Calculated properties

Calculations on low-density amorphous InGaZnO$_4$ (mass density 5.24 g/cm³) containing an F_i defect (mean over 3 sites with 2 Zn around the defect's anion) with HSE06 (remark: a learned potential made the glass; not checked against measurements; a lower hop is often missed; one hop doesn't show how mobile it is) yield a minimum migration barrier for a single F hop in the -1 charge state of 0.66 eV. Calculations on interstitial Cl in amorphous In-Zn oxide (In:Zn = 1:5) (mean over sites) with HSE06 (relaxed in HSE06) (remark: a learned potential made the glass; not checked against measurements; a lower hop is often missed; one hop doesn't show how mobile it is) yield a minimum migration barrier for a single Cl hop in the -1 charge state of 1.42 eV.